Calculations on a Ga atom (bonded to 5 O; 2.43 Å from the defect) at an O vacancy (charge 0; the missing O was bonded to 3 In and 1 Ga; nearest metals In at 1.7 Å, In at 2.0 Å, Ga at 2.4 Å, In at 2.7 Å and In at 3.6 Å) in amorphous In-Ga oxide (In:Ga = 3:1) with r²SCAN (remark: such values missed their lab check; a learned potential made the glass) yield a quadrupole interaction constant C_Q of the ⁷¹Ga nucleus of 38.7 MHz and an electric field gradient asymmetry parameter of 0.02.
With PBE0-D3(BJ)//ωB97X-D3(BJ), we obtain for an intermediate of the gas-phase ligand exchange Co(acac)2 + SiCl4 → Co(acac)Cl + SiCl3OC(CH3)(CHC(CH3)(O)) (quartet, with both the old and the new bonds; acac: acetylacetonate) (remark: not checked against measurements) a H(298 K) − ΣH(free reactants, 298 K) of 10.1 kJ/mol.
Calculations on F on C's site next to a vacancy of C in 4H-SiC [P63mc] (on the quasi-cubic site of C and the quasi-cubic site of C, net spin 1 μB at charge 0 and 0 μB at charge -1) with HISS (remark: such values missed their lab check) yield a vertical photoluminescence energy for electron capture at charge 0 of 0.36 eV, an optical ionization energy (vertical) for electron detrapping from charge -1 of 1.85 eV, a vertical emission energy for radiative hole capture at charge state -1 of 1.83 eV and a vertical photoionization energy for hole emission from charge state 0 of 3.32 eV.
With r2SCAN+rVV10, we obtain for ZrCl<sub>4</sub> on zinc-blende ZnS(110) covered by one H<sub>2</sub>S per top-layer Zn, one third dissociated to SH + H (intact molecule, surface coverage 0.82 nm^-2) (remark: not checked against measurements; at best metastable, as a reacted form is lower in r2SCAN+rVV10) an energy of adsorption, negative when adsorption is favorable of -0.96 eV.
With r2SCAN-D4/SMD//B3LYP-D4 with no outer waters and a literature proton hydration energy, we obtain for the conversion of aqueous [Sc(C<sub>3</sub>H<sub>2</sub>O<sub>4</sub>)(H<sub>2</sub>O)<sub>4</sub>]⁺ and H<sub>2</sub>O into [Sc(C<sub>3</sub>H<sub>2</sub>O<sub>4</sub>)(OH)(H<sub>2</sub>O)<sub>4</sub>] and H⁺ (ligand, in any protonation state: malonate) (remark: the same calculation in ωB97M-V/SMD missed its lab check; the method's mean absolute error on like measurements is 4.0 log units) an acidity constant pK_a at 25 °C of 4.7.
With ωB97M-V/SMD//B3LYP-D4, we obtain for the third saddle point along the reaction coordinate for Si–Ge cleavage by HF<sub>2</sub>⁻ in water (SiGe modeled as a Si(GeH<sub>3</sub>)(OH)<sub>2</sub>-GeH<sub>3</sub> cluster) (4 further explicit waters, etchant at 1 mol/L, associative path; at this point: 2 H transfers) an IAO atomic charge at the Si centre of 1.58 e and a partial charge on the leaving germanium from intrinsic atomic orbital analysis of -0.10 e.
With ωB97M-V//ωB97X-D3(BJ), we obtain for the reactant complex of the gas-phase abstraction Cu(P(CH3)3)(acac) + O → Cu(P(CH2)(CH3)2)(acac) + OH (triplet; acac: acetylacetonate) (remark: not checked against measurements) a H(298 K) − ΣH(free reactants, 298 K) of -160.3 kJ/mol.
With r2SCAN+rVV10, we obtain for the reaction H2O(g) → O(surface) + H2(g) on Ge(100)-(2×1), with one H on each dimer atom, after adsorbing 3.1 O per nm² (1.28 nm² cell) (remark: this method missed its lab check on metals; a rebuilt layer, which a real surface needn't reach) a mean ΔE<sub>rxn</sub> from zero up to this coverage of -0.18 eV.
With DFT-LDA, we obtain for HfO<sub>2</sub> with the monoclinic P21/c structure and dual cation substitution by Sc (9.38%) and V (9.38%) (zero stress, one Hf<sub>26</sub>Sc<sub>3</sub>V<sub>3</sub>O<sub>64</sub> special quasirandom structure (SQS)) a mean static relative permittivity at constant strain of 22.0, a lowest principal static κ at fixed strain of 17.1, an intermediate principal static κ at fixed strain of 23.6 and a highest principal component of the static clamped-strain permittivity of 25.1.
Calculations on a nearest-neighbor H<sub>i</sub>–Y<sub>Hf</sub> pair in m-hafnium dioxide (charge -1, spin 1/2, about C1 symmetry, nucleus: Hf with 7 O at 2.12 to 2.24 Å and 1 H at 2.33 Å, with the most spin) with HSE (remark: hardly checked against measurements for such a metal; this charge is never the stable one; the orbital term is left out, and may be large; the isotropic part lacks core polarization) yield a principal component of A(¹⁷⁷Hf) with the smallest absolute value of -0.19 MHz, a ¹⁷⁷Hf HFC principal value A<sub>ii</sub> (second largest in magnitude) of -18.1 MHz and a principal component of A(¹⁷⁷Hf) with the largest absolute value of -26.9 MHz.
Calculations on HCOOH(a) → CHOH(a) + O(a) on Ru(0001) precovered with 1.3 1,5-COD/nm² (1.59 nm² cell, cod: 1,5-cyclooctadiene) with harmonic transition-state theory on optB88-vdW//rev-vdW-DF2 (remark: the same calculation in rev-vdW-DF2 missed its lab check on clean surfaces' barriers; an adsorbed state may be short-lived) yield a log10 of the reverse rate constant in s⁻¹ at 300 °C, per site at unit coverages of 2.7.
Calculations on a nearest-neighbor Be<sub>i</sub>–Cd<sub>Ga</sub> pair in gallium(III) nitride (charge +1, C1 but nearly Cs symmetry, local vibrational mode: the highest of 7, mainly a stretch of N-Be) with r²SCAN yield an isotopic shift in harmonic frequency on replacing ¹⁴N with ¹⁵N at a site 1.60 Å from the defect's Be of -7.6 cm^-1.
Calculations on bismuth impurity atoms dissolved in trigonal divanadium nitride [#162] (rich limits from the elemental reference phases or the onset of spontaneous vacancy formation, neglecting secondary compound phases) with optB86b-vdW on r2SCAN geometries (remark: the same calculation in r2SCAN missed its lab check; this route is in doubt) yield an equilibrium E<sub>a</sub> for V-vacancy-assisted diffusion from the ground-state site, V-rich of 3.47 eV and an equilibrium activation energy for diffusion by the V vacancy mechanism, relative to its most stable site (N-rich limit) of 1.82 eV.
With GGA-PBEsol, we obtain for a single Bi adatom on bare TiC(100) (unreacted with the surface) (remark: the same calculation in r2SCAN+rVV10 missed its lab check) a binding energy relative to the free atom (positive = bound) of 2.65 eV.
With RPBE//r2SCAN+rVV10, we obtain for the ligand transfer F* + AlCl2(CH3) → Cl* + AlFCl(CH3), which hands Cl to a top Zr atom (originally bonded to 5 F and 3 O) on fluorinated monoclinic ZrO2(-111), with 18.0 F per nm² (1.33 nm² cell) (remark: not checked against measurements; the starting site has a lower form; the surface is metastable, as it has a lower form) an initial-state adsorption energy E<sub>ads</sub> (negative values indicate binding) of -0.03 eV, an energy of reaction between the separated reactants and the separated products of 0.32 eV, an energy of the adsorbed product state with respect to the separated reactants of 0.18 eV and a desorption energy of the volatile product of 0.14 eV.
With RPBE//rev-vdW-DF2, we obtain for Si<sub>2</sub>H<sub>6</sub>* dissociation into SiH<sub>3</sub>SiH<sub>2</sub>* and H* on Si-terminated Mo<sub>3</sub>Si(110) with 5.9 preadsorbed I atoms per nm² (1.35 nm² of surface per periodic cell) (remark: getting through the layer probably has a higher barrier) an activation energy of the reverse reaction from the separately adsorbed products of 0.29 eV and an apparent activation energy relative to the gas-phase reactant of 1.34 eV.